Computed values

When a neutral oxygen monovacancy in O8 Sn1 Zr3 (#2) is calculated with DFT-r2SCAN, the vacancy-induced change in total magnetic moment is 0.00 μ_B.
When a neutral zinc monovacancy in pyrite-type ZnSe2 is calculated with r2SCAN+rVV10, the vacancy-induced change in total magnetic moment is 0.00 μ_B.
When a neutral selenium monovacancy in Ag1 Cu1 Ga2 Se4 (#82) is calculated with DFT-r2SCAN, the vacancy-induced change in total magnetic moment is 0.00 μ_B.
When a neutral manganese monovacancy in F8 K6 Mn1 (#225) is calculated with r2SCAN+U, the vacancy-induced change in total magnetic moment is -7 μ_B.